Calculated properties

At the PET-OMat-S (machine-learned potential) level, tetragonal Nb1 Rh4 Ta3 [I4/mmm] shows a B0 of 223 GPa. At the OFR2 level, hexagonal Mo1 Ni5 [P-62m] shows an enthalpy of formation of -0.04 eV atom⁻¹. At the r²SCAN+SOC level, rhombohedral Al5 As2 P2 Sb1 [R3m] shows a volume of 23.1 Å³ per atom. At the PBEsol level, monoclinic Ag2 Cd1 S2 Se2 Sn1 [Pm] shows a polycrystalline transverse sound velocity of 1.456 km/s and a Debye characteristic temperature from elastic data of 166.7 K.